Computed values

We ran HSE06 ΔSCF on r2SCAN+rVV10 geometries on a surface Mg atom (bonded to 5 O; 2.2 Å below the adsorbate-free surface's top heavy atom) beside intact adsorbed Mo(CO)6 on bare MgO(100) (coverage 0.71 per nm²) (remark: its lab check passed, but had no case like this; its calibration, in a metal, may not carry over; a bond of the surface opens) and found that its Mg 2p3/2 binding energy (referenced to the vacuum level of the adsorbate-free surface, calibrated to one measured line) is 53.62 eV.
When a single Au adatom on Fe(100) is calculated with RPBE (remark: the same calculation in r2SCAN+rVV10 missed its lab check on metal adatoms), the adsorption energy referenced to the isolated gas-phase atom (negative if bound) is -3.102 eV.
We ran r²SCAN on W impurity in Ni2Al3 (#164) (element-rich limits at μ_i = μ_i(pure element) or where a vacancy formation energy reaches zero, other compounds neglected) (remark: this method missed its lab check; this route is in doubt) and found that its equilibrium E_a for Ni-vacancy-assisted diffusion from the ground-state site, Ni-rich is 6.17 eV and its activation energy for Ni-vacancy-mediated diffusion at equilibrium under Al-rich conditions, referenced to the most stable site is 2.16 eV.
When the reaction cyclo[CCCHCHCHCH]* → cyclo[CCCCHCHCH]* + H* on Si-terminated tetragonal WSi2(112) precovered with 14.5 Si per nm² (supercell area of 1.24 nm²) is calculated with harmonic transition-state theory on r2SCAN+rVV10//rev-vdW-DF2 (remark: the same calculation in rev-vdW-DF2 missed its lab check on clean surfaces' barriers; the surface itself rearranges; the layer rearranges into a lower form than its reference; the barrier may be far too high, as the path may not begin at the reactant's lowest pose; the search may have missed a lower arrangement of the layer), the common logarithm of the rate constant of the back reaction in s⁻¹ per site, at 300 °C and unit coverages is -5.9.
We ran r2SCAN+rVV10 on rock salt GaN with Ca on 4.17% of the cation sites and Ge on 4.17% of the cation sites (stress-free, one quasi-random Ga44Ca2Ge2N48 cell) and found that its effective coordination number (ECN) of N is 5.8 and its average bond length of N is 2.110 Å.
We ran LAK ΔSCF on r2SCAN geometries on the O atom (of those within 4 Å) whose 1s level changes most at an O vacancy (charge +2) in amorphous Ga-Zn-O with Ga:Zn = 1:1 (remark: not checked against measurements; a learned potential made the glass; without the cell's charged background, about 0.2 eV higher per unit of positive charge; most sites include a lasting rearrangement of the glass) and found that its average O 1s chemical shift from the mean oxygen binding energy in the defect-free film (36 sites) is 0.44 eV, its O 1s core-level shift (CLS) from the mean O 1s BE of the defect-free film, minimum across 36 sites is -1.04 eV, its ΔBE(O 1s) relative to the O mean in the defect-free film (max of 36 sites) is 1.36 eV, its O 1s core-level binding energy shift relative to the O average in the defect-free film, averaged over the 12 sites bonded to 2 Ga and 1 Zn is 0.41 eV, its O 1s core-level binding energy shift relative to the O average in the defect-free film, averaged over the 3 sites bonded to 2 Ga and 2 Zn is 0.50 eV and its average O 1s binding energy shift of the 5 O atoms coordinated by 3 Ga, with respect to the O average in the defect-free film is 0.95 eV.
When the band of the umbrella of SiH3 bonded to C (mixed with the antisymmetric deformation of SiH3 bonded to C; one mode per cell) at the reacting site after the step SiH4(g) → SiH3* + H* (at the two atoms of one dimer (bare Si and bare C)) on clean (2 × 1) Si(001) surface (2.4 nm² surface cell) is calculated with GGA-PBEsol (remark: another conformer than in r2SCAN+rVV10; the product may have lower forms), the harmonic frequency ω is 867 cm⁻¹.
When an additional F atom in a-Hf41Si11N48 (in one cell, at the highest saddle of the easiest endless path, with nearby atoms Hf 2.04, Hf 2.20, Hf 2.27, N 2.31 Å away, without zero-point energy) is calculated with PBEsol on rescaled r2SCAN geometries (remark: not checked against measurements; for H in metallic glasses such barriers are mostly above the measured ones; a learned potential made the glass), the activation energy Q_p for permeation from gaseous F2 on a per-atom basis is -2.37 eV and the diffusion energy barrier is 2.02 eV.
When the oxidation of the silicon model compound Si(SiH3)2F–H at the Si–H bond with ClO⁻ in water (stepwise oxidative pathway, 1 M etchant, 3 added explicit waters) is calculated with PBE0-D3(BJ)/SMD//B3LYP-D4 (remark: this method missed its lab check; no saddle was found, so a constrained structure stands in for it), the free energy of the Si–O bond-forming transition state TS1 relative to the isolated reactants at 25 °C is 40.6 kJ mol⁻¹.
When oxygen vacancy near the interface of germanium (110) with GeO2 (d = 5.2 Å from interface 1 into a-GeO2, local coordination 2 × Ge) is calculated with HSE06 (remark: one site in one model; one charge is only metastable; this method missed its lab check; includes rebonding), the mass-weighted displacement ΔQ between charge states +2 and +1 is 18.8 amu^½ Å.
We ran collision-limit rate theory on ωB97M-V//ωB97X-D3(BJ) on the gas-phase protolysis Ni(acac)2 + (CH3)3CNH2 → Ni((CH3)3CNH)(acac) + Hacac (Hacac: acetylacetone (enol), acac: acetylacetonate) (remark: this method missed its lab check on rates; no saddle was found, and the real rate may be far lower; a ground state's spin is unsure) and found that its log10 of an upper limit on the rate constant (cm³ molecule⁻¹ s⁻¹) at 100 °C in the high-pressure limit is -25.8, its log10 of an upper limit on the rate constant (cm³ molecule⁻¹ s⁻¹) at 200 °C in the high-pressure limit is -22.2, its log10 of an upper limit on the rate constant (cm³ molecule⁻¹ s⁻¹) at 300 °C in the high-pressure limit is -19.9 and its log10 of an upper limit on the rate constant (cm³ molecule⁻¹ s⁻¹) at 400 °C in the high-pressure limit is -18.3.
When a complex of Ga substituting for Al and Ge substituting for Al in α-Al2O3 (charge 0, spin 1/2, about C3 symmetry, nucleus: O with 2 Al at 1.84 to 1.85 Å, 1 Ga at 2.05 Å and 1 Ge at 2.12 Å, 2.12 Å from the atom with the most spin, mean of 3 alike) is calculated with PBEsol on HSE06 geometries (remark: this charge is never the stable one), the isotropic ¹⁷O HFCC is -54.4 MHz, the anisotropic part b of the ¹⁷O hyperfine interaction (A∥ = a_iso + 2b) is -10.3 MHz, the eQV_zz/h at the ¹⁷O nucleus is 2.20 MHz and the Voronoi spin population of the atom is 0.066 electrons.
When a freestanding (-111)-oriented monoclinic Hf0.5Zr0.5O2 (P21/c) thin film with a thickness of 6 cation layers (Hf and Zr in alternate planes, with 2 H2O taken up on each face, doped with 1 La for Hf and 1 interstitial H per 44 Å² cell, dopants in the second cation layer at the face with the higher vacuum level before doping) is calculated with r2SCAN+rVV10 (remark: not checked against measurements), the avg. effective CN of La is 6.7, the average La bond length is 2.353 Å, the average Bader effective charge of La is 2.16 e, the closest La···H contact distance is 3.21 Å and the average change in bond vectors far from the dopants is 0.02 Å.
When Cl transfer from adsorbed SiH2Cl2 to the surface, leaving adsorbed SiH2Cl, on Si-terminated C54-TiSi2(111) already bearing 1.7 C6H6 per square nanometer (supercell area of 1.82 nm²) is calculated with optB88-vdW//rev-vdW-DF2 (remark: the same calculation in rev-vdW-DF2 missed its lab check on clean surfaces' barriers; it may split as it lands; the saddle has no imaginary mode on a rigid slab), the transition-state energy relative to the adsorbed reactant is 0.11 eV.
We ran LC-ωPBE-D3(BJ)/SMD//B3LYP-D4 on Ge-Si bond breaking by HF(aq) in SiGe modeled as a Ge(SiH3)(OH)2-SiH3 cluster (no extra explicit H2O, [etchant] = 1 M, direct route, no adduct) (remark: this method missed its lab check; the change with temperature is unreliable; ωB97M-V's barriers for Ge and SiGe are far above those from measured etch rates) and found that its log10 of the pseudo-first-order Eyring rate constant per bond in s⁻¹ at 80 °C and 1 mol/L etchant is -14.7.
We ran PBE0-D3(BJ)/SMD//B3LYP-D4 with no outer waters and a literature proton hydration energy on [TiF2(OH)3(H2O)]⁻ + e⁻ ⇌ [TiF2(OH)3(H2O)]²⁻ (aq) (remark: the same calculation in ωB97M-V/SMD missed its lab check; the method's mean absolute error on like measurements is 0.38 V) and found that its standard potential E° vs. SHE is -1.73 V.
We ran r²SCAN on a complex of Si substituting for Al and a N vacancy in wurtzite AlN (#186) (spin-polarized, total moment 0 μB at charge state +2 and 1 μB at charge state +1) (remark: the pair isn't bound at some charges; this method missed its lab check) and found that its transition level ε(+2/+1) measured from the VBM is 2.52 eV and its transition level ε(+2/+1) measured down from the CBM is 2.38 eV.
We ran r2SCAN with HSE06 band edges + a polaron self-interaction correction on Sr substituting for Hf in HfSiO4 (#141) (remark: a charge may not be stable; such peaks were too low in GaN) and found that its PL band maximum ħω_max for radiative capture of a CBM electron in charge state -1 is 4.70 eV.
We ran ωB97X-D3(BJ) on the gas-phase reaction MoH3Cl + H2 → MoH4 + HCl and found that its length of the first reactant's molybdenum–chlorine bond undergoing reaction is 2.23 Å, its Mayer bond order (MBO) of the reactive Mo–Cl bond in the first reactant is 1.09, its net charge on the Mo atom in reactant 1 by Hirshfeld partitioning is 0.55 e, its reacting H–H bond distance in reactant 2 is 0.76 Å and its Mayer bond index of the reacting H–H bond of the second reactant is 1.00.
When the aqueous species Cu(C7H6N2)(H2O)5²⁺ (octahedral, doublet, ligand bound by 1 ring N, protonated at ring N; ligand, in any protonation state: benzimidazole) is calculated with ωB97M-V/SMD//B3LYP-D4 with no outer waters, the Cu–N(ring) Wiberg bond index is 0.29, the smallest Wiberg bond order among the Cu–OH2 bonds is 0.07 and the largest Wiberg index between copper and any aqua ligand is 0.17.
We ran DD-r2SCAN on a complex of Lu substituting for Hf and W substituting for Hf in monoclinic HfO2 (#14) (lowest formation energy configuration for each q) (remark: not checked against measurements) and found that its transition level ε(+1/0) measured from the VBM is 3.39 eV, its pressure coefficient of ε(+1/0) − E_V is 13 meV/GPa and its pressure derivative of the (+1/0) level depth below the conduction-band minimum is -5 meV/GPa.
We ran HSEsol on a complex of F substituting for O and Mg substituting for Si in quartz (SiO2) (#154) (lowest formation energy configuration for each q) (remark: the supercell may bias an open shell's anisotropy; not checked against measurements) and found that its dE_f/dε for biaxial strain in the (001) plane, tension positive, q = 0 is -51 meV/%, its minimum ∂E_form/∂ε over orientations, uniaxial tension along [100] with lateral relaxation, charge state 0 is -32 meV/% and its strain derivative of the defect formation energy for uniaxial stress along [100] (tensile strain positive), charge state 0, maximum over defect orientations is -5 meV/%.
We ran LAK on r2SCAN geometries on the P-4m2 phase of InAlP2 with cadmium substituted for 3.12% of its indium atoms (3.4×10²⁰ dopants per cm³) (atomically ordered alloy, neutral dopants on a regular lattice, r2SCAN cell of the dopant-free crystal, SOC off) (remark: the same calculation in HSE06 missed its lab check) and found that its m_opt,c of the pristine host under rigid-band hole doping to the same carrier concentration is 0.749 m_0 and its optical (conductivity) effective mass of holes normal to the c axis (undoped host, RBA, same carrier density) is 0.591 m_0.
When Ni on N's site in NbN (P-6m2) (rich limits set by the pure elements or spontaneous vacancies, ignoring other compounds) is calculated with RPBE on r2SCAN geometries (remark: not checked against measurements), the defect formation energy of dissolved Ni, Nb-rich chemical potentials, bulk Ni reference is 4.57 eV and the defect formation energy of dissolved Ni, N-rich chemical potentials, bulk Ni reference is 6.48 eV.